An In-for-Zn substitution in a sheet of ZnGa$_2$S$_4$ (sublattice concentration 1/4) was studied in r²SCAN+D4, where its calculated largest energy gap near the Fermi level equals 1.851 eV and its calculated HOMO-LUMO gap equals 0.000 eV.